Simulation summary

## lead orthogermanate in I4/mmm
DFT (LDA) results
average electron effective mass: 0.26 m_0

## Cd3SbBr3 in Pm-3m, -1.2% biaxial strain in the (111) plane
DFT-r2SCAN results
V/N: 28.2 A^3/atom